Computed values

At the HSE06 ΔSCF on r2SCAN+rVV10 geometries level, an O atom (bonded to C and Hf, and to Al of the surface) of intact adsorbed Hf(MeCp)2Me(OMe) on amorphous Al₂O₃ with 7.2 OH groups/nm² (adsorbate coverage of 0.45 per nm²) (remark: not checked against measurements; one small patch, and a learned potential made the glass; the surface is metastable, as it has a lower form; a bond of the surface opens) shows a core-level O 1s binding-energy shift (relative to O bonded to C and Hf in gaseous Hf(MeCp)2Me(OMe)) of 0.35 eV.